Computed values

Task: estimate the HSE06 result for RuRbCs2F6 in Fm-3m.
Answer: calculated E_g 2.66 eV

Q: What does HSE06 give for Na2PdSe2O8 in P-1?
A: The calculated E_g is 3.78 eV.

Task: estimate the HSE06 result for Sr2Sb2O2Te3 in C2/m.
Answer: calculated E_g 0.57 eV

Task: estimate the HSE06 result for BiAgLa2S5 in Pnma.
Answer: calculated E_g 1.91 eV

Q: What does r²SCAN give for NiScP in P2_1/m?
A: The calculated E_g is 0.00 eV.

Task: estimate the r2SCAN+rVV10 result for MnTaSe4 in C2/m.
Answer: calculated E_g 0.00 eV

Q: What does HSE06 give for SrCaSn2P2 in P4mm?
A: The calculated E_g is 0.00 eV.

Task: estimate the r2SCAN+rVV10 result for Sr7Sb3O2 in I4/mmm.
Answer: calculated E_g 0.00 eV